Computed values

When PdCo$_5$Fe in R3m, no. 160 is calculated with MACE-MPA-0 (machine-learned potential), the lowest Γ-point phonon frequency excluding acoustic modes (imaginary reported as negative) is 53.09 cm-1. We ran DFT-PBEsol on CuAuF$_6$ in R-3, no. 148 and found that its lowest Γ-point phonon frequency excluding acoustic modes (imaginary reported as negative) is 78.79 cm-1. We ran DFT-PBEsol on TiHfGe in I4/mmm, no. 139 and found that its lowest Γ-point phonon frequency excluding acoustic modes (imaginary reported as negative) is 94.48 cm-1. We ran PET-OMat-S (machine-learned potential) on Ba3Ga4Si2 in C2/m and found that its lowest Γ-point phonon frequency excluding acoustic modes (imaginary reported as negative) is 31.85 cm-1. When K$_2$RbP in Fm-3m, no. 225 is calculated with PET-MAD-S 1.6 (machine-learned potential), the lowest Γ-point phonon frequency excluding acoustic modes (imaginary reported as negative) is 74.91 cm-1. We ran DFT-PBEsol on ZrHfN in P3m1, no. 156 and found that its lowest Γ-point phonon frequency excluding acoustic modes (imaginary reported as negative) is 133.0 cm-1. When orthorhombic Rb2LiAs in Cmcm is calculated with DFT-PBEsol, the lowest Γ-point phonon frequency excluding acoustic modes (imaginary reported as negative) is 46.84 cm-1. When Sb$_2$S$_2$Te in R-3m, no. 166 is calculated with PBEsol+D3 (remark: doubtful: it relaxed to a cell whose proportions differ from the given one's by over 8%), the lowest Γ-point phonon frequency excluding acoustic modes (imaginary reported as negative) is 68.37 cm-1.